Ga2O3 (amorphous), O atom (bonded to 3 Ga at 1.81 to 1.89 Å), melt-quench model no. 1, without defects by LAK on r2SCAN geometries (remark: such values missed their lab check; a learned potential made the glass) -> electric quadrupole coupling constant C_Q of the O-17 nucleus 4.54 MHz
InGaZnO4 (amorphous), O atom (bonded to 1 In and 2 Ga; to 2 In and 2 Ga without the defect; 2.82 Å from the defect) at an O vacancy holding one H (charge -1; as H on metal; the missing O was bonded to 3 In and 1 Zn; nearest metals Zn at 1.6 Å, In at 2.0 Å, In at 2.3 Å, In at 2.5 Å and Ga at 3.6 Å) by LAK on r2SCAN geometries (remark: such values missed their lab check; a learned potential made the glass; metals trap two of the electrons, and in HSE06 such forms are almost never as stable as charge +1) -> electric quadrupole coupling constant C_Q of the O-17 nucleus -3.18 MHz